Simulation summary

With r2SCAN+D3(BJ), we obtain for a two-dimensional (2D) nanosheet of ZrSnS2Se2 [C2/m] (3L) a cleavage energy of 0.32 J/m^2.
Calculations on a two-dimensional (2D) nanosheet of PtNb2Se6 [C2/m] (1 monolayer) with r2SCAN+D3(BJ) yield a cleavage energy of 0.45 J/m^2.